Calculated properties

The etch step (*Si)3SiF + HCl(g) → (*Si)2SiClF + *SiH (HCl breaking the Si-Si back bond) on Si(111) with a single fluorine atom chemisorbed on each first-layer silicon atom (1.15 nm² cell) was studied in RPBE//r2SCAN+rVV10 (remark: not checked against measurements), where its adsorption energy before reaction (negative if bound) equals 0.09 eV and its reaction energy (from the separated reactants to the product) equals 0.59 eV.
Within RPBE//r2SCAN+rVV10, the reaction O-Hf(C5H5)(NMe2)2* + H2O → O-Hf(C5H5)(NMe2)(OH)* + HNMe2 (co-reactant's ligand exchange; following O-H* + HfCp(NMe2)3 → O-Hf(C5H5)(NMe2)2* + HNMe2; the grafted Hf is bonded to one O of the surface) on α-cristobalite SiO2(101) with 4.9 single silanols per nm² (1.63 nm² cell) (remark: not checked against measurements) is found to have an adsorption energy before reaction (negative if bound) of -0.34 eV, a reaction energy (from the separated reactants to the separated products) of -0.98 eV, a reaction energy (from the separated reactants to the adsorbed products, before desorption) of -0.30 eV and a desorption energy of the gaseous product of -0.67 eV.
Within rev-vdW-DF2//r2SCAN+rVV10, the reaction Si-H* + Hf(NMe2)4 → Si-Hf(NMe2)3* + HNMe2 (ligand exchange on a hydrogen-ended surface) on Si0.5Ge0.5(100)(2×1)-H with all dimer atoms singly H-terminated (1.22 nm² cell) (remark: not checked against measurements; one random arrangement of the alloy) is found to have an adsorption energy before reaction (negative if bound) of -0.62 eV, a reaction energy (from the separated reactants to the separated products) of -0.13 eV, a reaction energy (from the separated reactants to the adsorbed products, before desorption) of -0.37 eV and a desorption energy of the gaseous product of 0.24 eV.